DFT results

C3Cr2Ge3Ta4 in C2/c; r²SCAN; net magnetic moment: 0.0 μB per atom
GaGe2Ti8 in C2/m; r²SCAN; net magnetic moment: 0.0 μB per atom
CuNi3Pd2 in C2/m; r²SCAN; net magnetic moment: 0.5 μB per atom
Gd2O4Zn in C2/m; r²SCAN; net magnetic moment: 0.0 μB per atom
Mn7Ta6 in R-3m; r²SCAN; net magnetic moment: 0.0 μB per atom
Ba5Sr in Cmmm; r²SCAN; net magnetic moment: 0.2 μB per atom
CuTiZn in P-62m; r²SCAN; net magnetic moment: 0.2 μB per atom
ilmenite-type Cl3MnNa; r2SCAN+U; net magnetic moment: 0.0 μB per atom
ordered SrIn0.5Ga0.5 in P4/mmm; r²SCAN; net magnetic moment: 0.0 μB per atom
Fe4Li8O11 in P1; r2SCAN+U; net magnetic moment: 0.0 μB per atom
Ce7Rh3 in P63mc; r²SCAN; net magnetic moment: 0.8 μB per atom
NiHfF6 in Fm-3m; r2SCAN+U; net magnetic moment: 0.0 μB per atom